Simulation summary

Task: estimate the r2SCAN+rVV10 result for CuRa4O5 (Immm).
Answer: maximum atomic magnetic moment μ_max 0.40 μ_B, magnetisation μ0M 0.00 T and energy gain of the FM state over the most stable alternative spin configuration -44 meV per magnetic atom

Task: estimate the r2SCAN+U+rVV10 result for W3FeLiCl12 (P312).
Answer: maximum atomic magnetic moment μ_max 3.59 μ_B, magnetisation μ0M 0.03 T and energy gain of the FM state over the most stable alternative spin configuration -126 meV per magnetic atom

Q: What does r2SCAN give for Ba2ScOsO6 (P4/mmm)?
A: The maximum atomic magnetic moment μ_max is 1.21 μ_B, the magnetisation μ0M is 0.00 T and the energy gain of the FM state over the most stable alternative spin configuration is -188.5 meV per magnetic atom.

Q: What does r2SCAN give for EuPdAl4 (Cmcm)?
A: The maximum atomic magnetic moment μ_max is 6.72 μ_B, the magnetisation μ0M is 0.00 T, the magnitude of the spin polarisation P at the Fermi energy is 0.0 % and the energy gain of the FM state over the most stable alternative spin configuration is -25.7 meV per magnetic atom.